Relaxed structures from a DFT study of Ga on Ge's site at the 90° Shockley partial in Ge (Fd-3m)

They can include metastable forms and reference structures, such as a clean host or a free molecule. Learned potentials proposed many of the starting structures, and made any amorphous part.

The defect in the dipole's cell (GaGe575, charge -1), relaxed in r2SCAN:
576
Lattice="19.6666 -19.7399 -0.006 21.9507 19.7399 -0.0039 0 0 16.0607" pbc="T T T"
Ge 17.185 -13.558 0.049
Ge 24.105 -13.558 0.039
Ge 19.496 -12.736 0.038
Ge 26.371 -12.688 0.028
Ge 12.454 -10.283 0.035
Ge 19.463 -10.274 -0.007
Ge 14.793 -9.448 -0.002
Ge 10.129 -6.04 0.05
Ge 32.073 6.048 0.048
Ge 34.407 6.952 0.049
Ge 27.413 9.456 -0.004
Ge 29.753 10.29 0.031
Ge 15.832 12.702 0.027
Ge 22.707 12.747 0.036
Ge 18.098 13.575 0.039
Ge 25.02 13.568 0.047
Ge 21.936 -16.855 0.101
Ge 17.288 -16.02 0.094
Ge 7.797 -6.945 0.055
Ge 10.118 -3.517 0.072
Ge 33.165 -3.002 0.09
Ge 5.272 -2.868 0.115
Ge 36.934 2.877 0.108
Ge 9.039 3.029 0.116
Ge 32.087 3.528 0.065
Ge 4.538 3.729 0.101
Ge 17.993 16.029 0.089
Ge 24.916 16.03 0.093
Ge 20.266 16.867 0.102
Ge 39.633 -0.411 0.201
Ge 2.583 0.423 0.202
Ge 4.939 -0.408 0.269
Ge 37.281 0.418 0.262
Ge 32.726 -0.62 0.537
Ge 9.486 0.651 0.548
Ge 30.346 -0.649 1.486
Ge 11.861 0.669 1.49
Ge 16.447 -0.414 1.762
Ge 23.396 -0.404 1.828
Ge 18.808 0.413 1.824
Ge 25.753 0.421 1.766
Ge 29.776 -10.222 1.934
Ge 32.086 -7.084 1.926
Ge 25.23 -6.986 1.938
Ge 20.664 -6.161 1.941
Ge 27.531 -6.18 1.914
Ge 20.775 -3.699 1.899
Ge 27.591 -3.74 1.874
Ge 13.728 -3.628 1.897
Ge 29.904 -3.032 1.857
Ge 16.132 -2.863 1.89
Ge 23.107 -2.857 1.887
Ge 19.101 2.866 1.886
Ge 26.076 2.871 1.891
Ge 12.307 3.05 1.862
Ge 28.481 3.636 1.893
Ge 21.434 3.709 1.897
Ge 14.62 3.756 1.875
Ge 14.679 6.195 1.916
Ge 21.543 6.171 1.939
Ge 16.98 6.999 1.94
Ge 23.874 6.997 1.95
Ge 10.121 7.104 1.935
Ge 12.433 10.241 1.938
Ge 22.956 -12.73 2.04
Ge 15.97 -10.272 2.011
Ge 22.918 -10.274 1.993
Ge 18.299 -9.453 1.996
Ge 11.287 -9.421 2.043
Ge 25.209 -9.431 1.98
Ge 18.334 -6.988 1.952
Ge 11.302 -6.911 2.045
Ge 34.358 -6.239 2.034
Ge 13.661 -6.113 1.958
Ge 28.545 6.122 1.957
Ge 7.851 6.258 2.047
Ge 30.904 6.923 2.041
Ge 16.999 9.444 1.981
Ge 30.917 9.432 2.042
Ge 23.906 9.463 1.994
Ge 19.289 10.289 1.993
Ge 26.236 10.281 2.008
Ge 19.248 12.745 2.039
Ge 26.21 12.754 2.049
Ge 18.481 -16.847 2.11
Ge 20.772 -16.018 2.101
Ge 13.669 -13.587 2.067
Ge 20.663 -13.561 2.052
Ge 15.994 -12.745 2.05
Ge 6.585 -6.144 2.068
Ge 34.291 -3.806 2.088
Ge 6.504 -3.669 2.108
Ge 36.516 -2.881 2.107
Ge 8.824 -2.767 2.119
Ge 33.38 2.775 2.112
Ge 5.688 2.897 2.119
Ge 35.7 3.677 2.1
Ge 7.91 3.826 2.111
Ge 21.542 13.573 2.051
Ge 21.433 16.03 2.1
Ge 23.725 16.858 2.11
Ge 1.475 -0.417 2.207
Ge 40.746 0.429 2.199
Ge 36.16 -0.428 2.291
Ge 6.05 0.445 2.3
Ge 8.43 -0.324 2.485
Ge 33.774 0.331 2.483
Ge 12.928 -0.31 3.573
Ge 29.283 0.318 3.573
Ge 26.882 -0.413 3.745
Ge 15.326 0.426 3.744
Ge 19.925 -0.418 3.84
Ge 22.278 0.428 3.84
Ge 28.63 -9.44 3.944
Ge 28.632 -7.021 3.926
Ge 30.948 -6.318 3.924
Ge 24.117 -6.144 3.941
Ge 30.95 -3.916 3.89
Ge 17.281 -3.698 3.905
Ge 24.221 -3.685 3.898
Ge 19.641 -2.873 3.902
Ge 26.54 -2.86 3.873
Ge 12.557 -2.76 3.896
Ge 29.65 2.77 3.895
Ge 15.67 2.872 3.874
Ge 22.566 2.883 3.902
Ge 17.99 3.696 3.897
Ge 24.927 3.707 3.904
Ge 11.258 3.934 3.895
Ge 18.093 6.155 3.941
Ge 11.262 6.336 3.93
Ge 13.578 7.038 3.929
Ge 13.579 9.457 3.948
Ge 26.372 -12.687 4.043
Ge 12.454 -10.282 4.05
Ge 19.463 -10.274 4.008
Ge 26.341 -10.253 3.992
Ge 14.793 -9.448 4.014
Ge 21.774 -9.445 3.995
Ge 14.824 -6.963 3.971
Ge 21.806 -6.984 3.953
Ge 17.177 -6.164 3.954
Ge 25.029 6.174 3.953
Ge 20.403 6.996 3.952
Ge 27.384 6.973 3.969
Ge 20.432 9.457 3.995
Ge 27.412 9.458 4.012
Ge 15.869 10.269 3.993
Ge 22.744 10.285 4.007
Ge 29.751 10.294 4.047
Ge 15.833 12.704 4.043
Ge 21.938 -16.854 4.117
Ge 17.288 -16.02 4.108
Ge 17.184 -13.558 4.064
Ge 24.106 -13.557 4.054
Ge 19.496 -12.736 4.053
Ge 7.796 -6.942 4.071
Ge 10.129 -6.039 4.065
Ge 10.118 -3.516 4.087
Ge 33.171 -3.016 4.118
Ge 5.273 -2.868 4.13
Ge 36.932 2.877 4.122
Ge 9.039 3.03 4.131
Ge 32.091 3.526 4.082
Ge 4.54 3.73 4.117
Ge 32.075 6.049 4.061
Ge 34.408 6.953 4.065
Ge 22.709 12.747 4.052
Ge 18.101 13.573 4.054
Ge 25.021 13.568 4.063
Ge 17.997 16.026 4.111
Ge 24.917 16.029 4.108
Ge 20.268 16.867 4.117
Ge 39.626 -0.411 4.21
Ge 2.59 0.424 4.219
Ge 4.943 -0.407 4.285
Ge 37.269 0.417 4.277
Ge 32.726 -0.638 4.559
Ge 9.486 0.651 4.564
Ge 30.349 -0.653 5.509
Ge 11.862 0.668 5.506
Ge 16.445 -0.413 5.777
Ge 23.402 -0.403 5.84
Ge 18.805 0.414 5.84
Ge 25.765 0.423 5.78
Ge 29.776 -10.222 5.949
Ge 32.087 -7.086 5.945
Ge 27.532 -6.18 5.93
Ge 20.776 -3.698 5.913
Ge 27.591 -3.74 5.89
Ge 13.728 -3.628 5.913
Ge 29.905 -3.036 5.877
Ge 16.131 -2.863 5.906
Ge 23.11 -2.856 5.902
Ge 19.1 2.866 5.902
Ge 26.078 2.873 5.905
Ge 12.307 3.049 5.877
Ge 28.483 3.636 5.913
Ge 21.433 3.71 5.913
Ge 14.62 3.756 5.89
Ge 14.679 6.195 5.932
Ge 15.971 -10.271 6.026
Ge 22.919 -10.273 6.008
Ge 18.3 -9.453 6.011
Ge 25.209 -9.43 5.995
Ge 18.335 -6.987 5.967
Ge 25.231 -6.985 5.953
Ge 20.665 -6.16 5.956
Ge 13.661 -6.113 5.973
Ge 28.546 6.122 5.972
Ge 21.543 6.172 5.955
Ge 16.98 6.997 5.953
Ge 23.874 6.998 5.966
Ge 10.121 7.103 5.95
Ge 17 9.442 5.994
Ge 23.906 9.464 6.01
Ge 12.433 10.24 5.954
Ge 19.29 10.288 6.008
Ge 26.236 10.281 6.025
Ge 18.481 -16.847 6.124
Ge 20.771 -16.017 6.115
Ge 13.67 -13.587 6.082
Ge 20.663 -13.56 6.066
Ge 15.995 -12.745 6.066
Ge 22.956 -12.729 6.055
Ge 11.287 -9.42 6.059
Ge 11.302 -6.91 6.06
Ge 34.359 -6.242 6.052
Ge 6.585 -6.144 6.084
Ge 34.295 -3.81 6.117
Ge 6.504 -3.669 6.124
Ge 36.519 -2.882 6.126
Ge 8.824 -2.767 6.135
Ge 33.381 2.775 6.13
Ge 5.688 2.897 6.135
Ge 35.701 3.677 6.117
Ge 7.91 3.826 6.127
Ge 7.851 6.258 6.062
Ge 30.904 6.925 6.055
Ge 30.917 9.434 6.054
Ge 19.249 12.744 6.056
Ge 26.21 12.755 6.065
Ge 21.543 13.573 6.066
Ge 21.434 16.03 6.116
Ge 23.726 16.858 6.124
Ge 1.474 -0.416 6.217
Ge 40.745 0.429 6.208
Ge 36.16 -0.428 6.311
Ge 6.051 0.445 6.317
Ge 8.43 -0.324 6.501
Ge 33.774 0.329 6.498
Ge 12.927 -0.31 7.589
Ge 29.294 0.317 7.603
Ge 26.889 -0.413 7.763
Ge 15.326 0.426 7.76
Ge 28.633 -7.02 7.942
Ge 30.949 -6.316 7.942
Ge 30.954 -3.913 7.911
Ge 17.282 -3.697 7.92
Ge 24.223 -3.684 7.913
Ge 19.642 -2.872 7.917
Ge 26.542 -2.859 7.891
Ge 12.557 -2.76 7.912
Ge 19.927 -0.418 7.853
Ge 22.28 0.428 7.853
Ge 29.656 2.771 7.912
Ge 15.67 2.872 7.89
Ge 22.568 2.883 7.916
Ge 17.989 3.697 7.913
Ge 24.929 3.706 7.92
Ge 11.258 3.933 7.91
Ge 11.262 6.335 7.946
Ge 13.577 7.038 7.944
Ge 19.464 -10.273 8.023
Ge 26.34 -10.253 8.007
Ge 14.794 -9.446 8.029
Ge 21.775 -9.444 8.01
Ge 28.63 -9.44 7.959
Ge 14.824 -6.962 7.986
Ge 21.807 -6.983 7.968
Ge 17.178 -6.163 7.969
Ge 24.118 -6.144 7.956
Ge 18.092 6.157 7.957
Ge 25.03 6.173 7.968
Ge 20.402 6.997 7.968
Ge 27.385 6.971 7.986
Ge 13.578 9.456 7.964
Ge 20.431 9.458 8.011
Ge 27.413 9.456 8.027
Ge 15.87 10.263 8.006
Ge 22.743 10.285 8.023
Ge 21.936 -16.855 8.131
Ge 17.288 -16.018 8.122
Ge 17.186 -13.557 8.079
Ge 24.105 -13.557 8.07
Ge 19.497 -12.735 8.067
Ge 26.371 -12.687 8.058
Ge 12.455 -10.281 8.065
Ge 7.797 -6.944 8.086
Ge 10.129 -6.04 8.08
Ge 10.117 -3.517 8.102
Ge 33.175 -3.013 8.143
Ge 5.272 -2.868 8.146
Ge 36.935 2.878 8.139
Ge 9.04 3.029 8.146
Ge 32.095 3.537 8.097
Ge 4.538 3.729 8.132
Ge 32.076 6.055 8.072
Ge 34.409 6.956 8.081
Ge 29.752 10.291 8.063
Ge 15.836 12.694 8.057
Ge 22.707 12.747 8.068
Ge 18.1 13.572 8.069
Ge 25.02 13.568 8.078
Ge 17.995 16.026 8.132
Ge 24.916 16.03 8.124
Ge 20.267 16.867 8.132
Ge 39.63 -0.41 8.219
Ge 2.583 0.423 8.233
Ge 4.939 -0.408 8.3
Ge 37.28 0.418 8.293
Ge 32.748 -0.631 8.587
Ge 9.486 0.651 8.58
Ge 30.366 -0.655 9.539
Ge 11.861 0.668 9.522
Ge 16.447 -0.413 9.792
Ge 25.764 0.42 9.795
Ge 27.531 -6.18 9.946
Ge 20.777 -3.698 9.928
Ge 27.594 -3.74 9.907
Ge 13.729 -3.628 9.928
Ge 29.908 -3.037 9.9
Ge 16.132 -2.862 9.921
Ge 23.11 -2.856 9.917
Ge 23.402 -0.403 9.853
Ge 18.808 0.414 9.855
Ge 19.101 2.867 9.917
Ge 26.081 2.87 9.92
Ge 12.307 3.05 9.893
Ge 28.487 3.63 9.932
Ge 21.434 3.709 9.928
Ge 14.62 3.756 9.906
Ge 14.678 6.196 9.947
Ge 15.973 -10.268 10.041
Ge 22.918 -10.274 10.023
Ge 29.775 -10.224 9.965
Ge 18.302 -9.451 10.026
Ge 25.208 -9.431 10.01
Ge 32.085 -7.086 9.963
Ge 18.336 -6.986 9.982
Ge 25.231 -6.986 9.969
Ge 20.666 -6.16 9.971
Ge 13.662 -6.113 9.989
Ge 28.548 6.117 9.988
Ge 21.543 6.172 9.97
Ge 16.979 7 9.97
Ge 23.874 6.997 9.981
Ge 10.119 7.102 9.965
Ge 16.998 9.445 10.012
Ge 23.906 9.463 10.025
Ge 12.431 10.24 9.969
Ge 19.289 10.29 10.024
Ge 26.236 10.28 10.039
Ge 18.478 -16.848 10.14
Ge 20.769 -16.018 10.13
Ge 13.674 -13.582 10.098
Ge 20.662 -13.561 10.082
Ge 15.997 -12.74 10.081
Ge 22.955 -12.73 10.071
Ge 11.288 -9.421 10.074
Ge 11.302 -6.911 10.075
Ge 34.361 -6.253 10.061
Ge 6.585 -6.144 10.099
Ge 34.29 -3.83 10.139
Ge 6.504 -3.669 10.139
Ge 36.505 -2.876 10.138
Ge 8.823 -2.767 10.15
Ge 33.394 2.771 10.125
Ge 35.7 3.687 10.129
Ge 7.909 3.825 10.142
Ge 7.849 6.256 10.077
Ge 30.907 6.919 10.073
Ge 30.919 9.43 10.071
Ge 19.247 12.746 10.073
Ge 26.21 12.754 10.08
Ge 21.541 13.574 10.082
Ge 21.432 16.031 10.132
Ge 23.724 16.858 10.14
Ge 1.468 -0.417 10.234
Ge 40.737 0.428 10.226
Ge 5.687 2.896 10.15
Ge 36.145 -0.418 10.308
Ge 6.048 0.444 10.331
Ge 8.429 -0.324 10.516
Ge 33.776 0.341 10.537
Ge 12.928 -0.31 11.604
Ge 29.301 0.297 11.642
Ge 26.893 -0.415 11.773
Ge 15.327 0.426 11.775
Ge 30.956 -3.918 11.934
Ge 17.283 -3.697 11.935
Ge 24.223 -3.685 11.928
Ge 19.643 -2.872 11.932
Ge 26.541 -2.861 11.907
Ge 12.558 -2.76 11.927
Ge 19.928 -0.418 11.868
Ge 22.282 0.427 11.868
Ge 29.663 2.756 11.926
Ge 15.67 2.872 11.905
Ge 22.569 2.882 11.931
Ge 17.989 3.697 11.928
Ge 24.93 3.705 11.934
Ge 11.257 3.934 11.926
Ge 19.463 -10.274 12.039
Ge 26.337 -10.257 12.023
Ge 14.794 -9.447 12.044
Ge 21.774 -9.445 12.026
Ge 28.625 -9.445 11.974
Ge 14.825 -6.962 12.001
Ge 21.807 -6.984 11.983
Ge 28.628 -7.028 11.958
Ge 30.937 -6.316 11.958
Ge 17.179 -6.163 11.984
Ge 24.117 -6.145 11.971
Ge 18.092 6.157 11.972
Ge 25.031 6.172 11.983
Ge 11.262 6.336 11.961
Ge 13.577 7.039 11.96
Ge 20.402 6.997 11.983
Ge 27.386 6.97 11.999
Ge 13.577 9.458 11.979
Ge 20.431 9.458 12.026
Ge 27.413 9.456 12.042
Ge 15.868 10.269 12.025
Ge 22.743 10.285 12.038
Ge 21.934 -16.856 12.147
Ge 17.284 -16.021 12.138
Ge 17.184 -13.558 12.094
Ge 24.103 -13.56 12.085
Ge 19.495 -12.736 12.083
Ge 26.369 -12.691 12.073
Ge 12.455 -10.282 12.08
Ge 7.797 -6.945 12.101
Ge 10.13 -6.04 12.095
Ge 10.118 -3.517 12.117
Ge 33.161 -2.984 12.123
Ge 32.107 3.517 12.108
Ge 4.537 3.728 12.147
Ge 32.079 6.04 12.09
Ge 34.408 6.954 12.095
Ge 29.753 10.29 12.077
Ge 15.831 12.703 12.077
Ge 22.707 12.748 12.083
Ge 18.096 13.579 12.085
Ge 25.02 13.568 12.093
Ge 17.99 16.034 12.143
Ge 24.915 16.03 12.139
Ge 20.264 16.869 12.147
Ge 5.272 -2.869 12.161
Ge 39.618 -0.409 12.239
Ge 2.582 0.423 12.248
Ge 36.929 2.875 12.151
Ge 9.039 3.029 12.161
Ge 4.937 -0.408 12.315
Ge 37.26 0.412 12.303
Ga 32.744 -0.627 12.591
Ge 9.486 0.651 12.594
Ge 11.862 0.668 13.536
Ge 30.4 -0.639 13.586
Ge 16.447 -0.413 13.807
Ge 25.766 0.418 13.806
Ge 20.778 -3.698 13.943
Ge 27.592 -3.748 13.921
Ge 13.729 -3.628 13.943
Ge 29.889 -3.012 13.904
Ge 16.132 -2.862 13.936
Ge 23.111 -2.856 13.932
Ge 23.404 -0.404 13.868
Ge 18.808 0.414 13.87
Ge 19.101 2.866 13.932
Ge 26.082 2.869 13.934
Ge 12.307 3.05 13.908
Ge 28.487 3.632 13.937
Ge 21.434 3.709 13.943
Ge 14.62 3.756 13.921
Ge 22.916 -10.277 14.039
Ge 29.775 -10.223 13.979
Ge 18.301 -9.452 14.041
Ge 25.205 -9.435 14.025
Ge 32.086 -7.084 13.973
Ge 18.336 -6.986 13.997
Ge 25.227 -6.991 13.984
Ge 20.665 -6.16 13.986
Ge 27.524 -6.184 13.96
Ge 13.662 -6.113 14.004
Ge 28.548 6.118 14.001
Ge 14.678 6.196 13.962
Ge 21.544 6.171 13.985
Ge 16.979 6.999 13.985
Ge 23.875 6.997 13.996
Ge 10.12 7.103 13.981
Ge 16.998 9.444 14.027
Ge 23.906 9.463 14.04
Ge 12.431 10.242 13.985
Ge 19.288 10.29 14.038
Ge 20.768 -16.019 14.146
Ge 13.673 -13.586 14.112
Ge 20.661 -13.562 14.097
Ge 15.996 -12.742 14.096
Ge 22.953 -12.732 14.086
Ge 15.972 -10.269 14.056
Ge 11.288 -9.422 14.089
Ge 11.302 -6.912 14.091
Ge 34.356 -6.233 14.084
Ge 6.585 -6.145 14.114
Ge 34.279 -3.803 14.117
Ge 35.701 3.681 14.147
Ge 7.849 6.257 14.092
Ge 30.907 6.918 14.084
Ge 30.919 9.428 14.086
Ge 26.236 10.28 14.054
Ge 19.246 12.746 14.085
Ge 26.21 12.754 14.094
Ge 21.541 13.574 14.096
Ge 21.431 16.031 14.145
Ge 18.477 -16.848 14.155
Ge 6.504 -3.669 14.154
Ge 36.503 -2.869 14.154
Ge 8.823 -2.767 14.165
Ge 1.468 -0.417 14.249
Ge 40.737 0.427 14.24
Ge 33.391 2.774 14.172
Ge 5.687 2.896 14.165
Ge 7.909 3.826 14.157
Ge 23.724 16.858 14.155
Ge 36.149 -0.412 14.349
Ge 6.048 0.444 14.346
Ge 8.429 -0.324 14.531
Ge 33.766 0.339 14.521
Ge 12.928 -0.31 15.619
Ge 29.262 0.307 15.612
Ge 26.873 -0.415 15.8
Ge 15.327 0.426 15.79
Ge 30.944 -3.91 15.927
Ge 17.282 -3.697 15.95
Ge 24.22 -3.687 15.945
Ge 19.643 -2.873 15.947
Ge 26.537 -2.863 15.918
Ge 12.558 -2.76 15.942
Ge 19.928 -0.418 15.883
Ge 22.282 0.427 15.883
Ge 29.646 2.759 15.941
Ge 15.67 2.872 15.92
Ge 22.568 2.882 15.946
Ge 17.989 3.697 15.943
Ge 24.93 3.705 15.947
Ge 11.257 3.934 15.941
Ge 26.34 -10.254 16.037
Ge 21.773 -9.446 16.041
Ge 28.629 -9.44 15.989
Ge 14.824 -6.963 16.016
Ge 21.805 -6.985 15.999
Ge 28.632 -7.021 15.97
Ge 30.946 -6.312 15.969
Ge 17.178 -6.164 15.999
Ge 24.115 -6.146 15.986
Ge 18.092 6.156 15.987
Ge 25.031 6.172 15.998
Ge 11.262 6.336 15.976
Ge 13.577 7.038 15.975
Ge 20.403 6.997 15.998
Ge 27.385 6.971 16.013
Ge 13.578 9.457 15.993
Ge 20.432 9.458 16.04
Ge 15.869 10.268 16.04
Ge 22.744 10.285 16.053
